Simulation summary

Compound  Symmetry  System  Method  Remark  Result
HfSiO$_4$ (hafnium silicate)  No. 141  nearest-neighbor F$_{\mathrm{O}}$–V$_{\mathrm{Hf}}$ pair, charge -3, atom: Hf with 7 O at 1.96 to 2.33 Å and 1 F at 2.40 Å, 2.4 Å from the defect  HSE06 ΔSCF on r²SCAN geometries  such values missed their lab check, which had only other elements; the frozen core may make Hf's shifts 10 to 20% too large  ΔE$_B$(Hf 4f) relative to the perfect crystal -0.71 eV
HfO2/nitrided SiO2 on Si(001)  -  Hf atom (bonded to 3 O at 1.90 to 2.29 Å and 2 N at 2.05 to 2.22 Å; 0.5 Å into the amorphous SiO2 from the SiO2/HfO2 interface nearest the channel's lower face) in a stack  PBEsol ΔSCF on HSE06 geometries  atoms' shifts narrowly missed their lab check; one small model of the interface; a final state kept from drawing electrons into an empty level; the frozen core made Hf's shifts 21% too large in test molecules; includes this model's interface dipole  Hf 4f core-electron binding energy shift (ΔCEBE), with the a-HfO$_2$ interior average set to zero -0.44 eV; initial-state contribution to the Hf 4f core-level shift relative to the mean line inside the amorphous HfO$_2$ -0.60 eV; final-state contribution to the Hf 4f core-level shift relative to the mean line inside the amorphous HfO$_2$ 0.16 eV